Computed values

AlZn2CuS4 (space group I-42m)
functional: Meep, on r2SCAN+rVV10 with the gap of HSE06
wire-grid extinction ratio at 365 nm: 1.2 dB
wire-grid transmittance at 365 nm: 95 %

stannite ZnCu2SiTe4 (space group I-42m)
functional: HSE06 with independent particles, at long wavelengths
long-wave birefringence by independent particles on HSE06's bands: 0.092
long-wave refractive index by independent particles on HSE06's bands: 2.96

Sn2CuY (space group Cmcm)
functional: DFT-r2SCAN
ratio of the second-greatest to the greatest of the three principal plasma energies: 0.77
share of sunlight that a flat surface absorbs: 38 %
transmittance of daylight through a film 200 nm thick: 0.00 %
plasmonic quality −ε1/ε2 at 555 nm: 0.16
reflectance at 555 nm: 58 %
contrast of the reflectance between polarisations at 555 nm: 16 points

Ga2FeMn (space group I4/mmm)
functional: DFT-r2SCAN
shear modulus: 56 GPa
Young's modulus: 145 GPa

ZnAl2O4 spinel (space group Fd-3m)
functional: DFT-r2SCAN
lattice thermal conductivity along a at 300 K by the Boltzmann equation in r2SCAN: 29.16 W/(m K)
lattice thermal conductivity along b at 300 K by the Boltzmann equation in r2SCAN: 29.16 W/(m K)
lattice thermal conductivity along c at 300 K by the Boltzmann equation in r2SCAN: 29.16 W/(m K)
free path beyond which half of the heat is carried at 300 K by the Boltzmann equation in r2SCAN: 109.0 nm
mean lattice thermal conductivity with one isotope of each element at 300 K by the Boltzmann equation in r2SCAN: 30.00 W/(m K)
share of the heat-carrying phonons' scattering that is by four-phonon collisions at 300 K by the Boltzmann equation in r2SCAN: 3.0 %
lab value: thermal conductivity = 27.3 W/(m K) (ceramic, 97.0% dense, xenon flash)

LaTh3N4 (space group Cmmm)
functional: DFT-r2SCAN
theoretical band gap: 0.00 eV

NpDy6O12 (space group R-3)
functional: DFT-HSE06
remark: 4f levels left out
theoretical band gap: 3.80 eV

C14 Co2Mg (space group P63/mmc), (10-10) slab
functional: DFT-r2SCAN
surface energy: 1.55 J/m2

Mo3Re2C (space group P4132)
functional: DFT-r2SCAN
density: 13.59 g/cm³
energy above competing phases: 82 meV/atom
cohesive energy: 6.59 eV/atom
states at Fermi level: 0.80 per eV per atom

Pt3LaSi (space group P4mm)
functional: DFT-r2SCAN
logarithmic mean energy of the phonons that couple in r2SCAN: 11.6 meV
London penetration depth without defects in r2SCAN: 56 nm
coherence length without defects in r2SCAN: 259 nm
spread of the superconducting gap over the Fermi surface in r2SCAN: 40 %
product of λ and the phonons' mean square energy in r2SCAN: 171 meV²

mullite-type Ga4Bi2O9, (010) slab
functional: DFT-r2SCAN
surface energy: 0.70 J/m2

Pd2SbTe (space group P-6m2)
functional: r2SCAN+rVV10
bulk modulus: 115 GPa

Y3As2Te (space group I4/mmm)
functional: DFT-r2SCAN
density: 5.75 g/cm³
energy above competing phases: 59 meV/atom
cohesive energy: 5.13 eV/atom
states at Fermi level: 0.27 per eV per atom

Li2EuSiSe4 (space group I-42m), (211) surface
functional: DFT-r2SCAN
surface energy: 0.50 J/m2

takedaite (Ca3B2O6)
functional: DFT-r2SCAN
electronic permittivity: 3.01
lowest optical vibration at Γ: 78 cm⁻¹
highest vibration at Γ, with the longitudinal shift: 1370 cm⁻¹

ZrNF (space group P21/c)
functional: DFT-r2SCAN
lattice thermal conductivity along a at 300 K by the Boltzmann equation in r2SCAN: 4.56 W/(m K)
lattice thermal conductivity along b at 300 K by the Boltzmann equation in r2SCAN: 7.44 W/(m K)
lattice thermal conductivity along c at 300 K by the Boltzmann equation in r2SCAN: 9.07 W/(m K)
free path beyond which half of the heat is carried at 300 K by the Boltzmann equation in r2SCAN: 9.1 nm
mean lattice thermal conductivity with one isotope of each element at 300 K by the Boltzmann equation in r2SCAN: 7.10 W/(m K)
share of the heat-carrying phonons' scattering that is by four-phonon collisions at 300 K by the Boltzmann equation in r2SCAN: 7.3 %

CdSiAsP (space group I212121)
functional: DFT-r2SCAN
electronic permittivity by r2SCAN: 10.37

Cu2Ca5 (space group C2/c)
functional: DFT-r2SCAN
theoretical band gap: 0.00 eV

DyTaO4 (space group P-1)
functional: DFT-r2SCAN
lattice thermal conductivity along a at 300 K by the Boltzmann equation in r2SCAN: 3.82 W/(m K)
lattice thermal conductivity along b at 300 K by the Boltzmann equation in r2SCAN: 4.21 W/(m K)
lattice thermal conductivity along c at 300 K by the Boltzmann equation in r2SCAN: 2.36 W/(m K)
free path beyond which half of the heat is carried at 300 K by the Boltzmann equation in r2SCAN: 14.8 nm
mean lattice thermal conductivity with one isotope of each element at 300 K by the Boltzmann equation in r2SCAN: 3.49 W/(m K)
share of the heat-carrying phonons' scattering that is by four-phonon collisions at 300 K by the Boltzmann equation in r2SCAN: 9.1 %

Hf4Ca4O11 (space group Pm)
functional: DFT-r2SCAN
lattice thermal conductivity along a at 300 K by the Boltzmann equation in r2SCAN: 3.71 W/(m K)
lattice thermal conductivity along b at 300 K by the Boltzmann equation in r2SCAN: 2.99 W/(m K)
lattice thermal conductivity along c at 300 K by the Boltzmann equation in r2SCAN: 3.53 W/(m K)
free path beyond which half of the heat is carried at 300 K by the Boltzmann equation in r2SCAN: 35.6 nm
mean lattice thermal conductivity with one isotope of each element at 300 K by the Boltzmann equation in r2SCAN: 3.42 W/(m K)
share of the heat-carrying phonons' scattering that is by four-phonon collisions at 300 K by the Boltzmann equation in r2SCAN: 12.7 %

V-phase AlSc2Si2
functional: anisotropic Eliashberg theory in r2SCAN
superconducting temperature by anisotropic Eliashberg theory in r2SCAN, with any correction for spin-orbit coupling: 0.0 K

Ho4Ir3 (space group R-3m)
functional: r2SCAN+D4
ratio of the second-greatest to the greatest of the three principal plasma energies: 1
share of sunlight that a flat surface absorbs: 44 %
contrast of the reflectance between polarisations at 1064 nm: 4 points

rock-salt ZnO
functional: DFT-r2SCAN
net magnetic moment: 0.00 μB/atom
lab value: ZnO (P63mc): saturation moment per atom = 0.0045 μB (298 K, defect-induced magnetism, 480 nm thick film, maximum versus thickness; bulk is diamagnetic, SQUID magnetometry)

patrónite (VS4)
functional: r2SCAN+rVV10
bulk modulus: 22 GPa

Al4CdSb4S (space group R3m)
functional: Meep, on r2SCAN+rVV10 with the gap of HSE06
wire-grid extinction ratio at 193 nm: 16.2 dB
wire-grid transmittance at 193 nm: 32 %

MoHfO4 (space group Cmmm)
functional: r2SCAN0
remark: the magnetic order is undecided
largest atomic moment: 1.12 μB
magnetisation: 0.33 T
lead of parallel spins over the best other order: 0.0 meV per magnetic atom

Zr5ScN6 (space group C2/m)
functional: DFT-r2SCAN
density: 6.79 g/cm³
energy above competing phases: 6 meV/atom
cohesive energy: 7.09 eV/atom
states at Fermi level: 0.28 per eV per atom

HgCu2SiSe3S (space group Cm)
functional: r2SCAN+rVV10
net magnetic moment: 0.00 μB/atom

CdMg3Te4 (space group P-43m)
functional: DD-RSH-CAM with spin-orbit coupling
theoretical excess of the least direct gap over the band gap by DD-RSH-CAM: 0.00 eV

TaAgO3 (space group Pm-3m)
functional: DFT-r2SCAN
formation energy: -2.21 eV/atom

NaNbS2 (space group P63/mmc)
functional: a fit to the RPA's screening (on r2SCAN's bands)
inverse range of the screening: 1.30 Å⁻¹

Mn (space group Im-3m), (111) slab
functional: DFT-r2SCAN
work function: 3.64 eV
lab value: Mn (I-43m): work function = 4 eV (value at 0 K)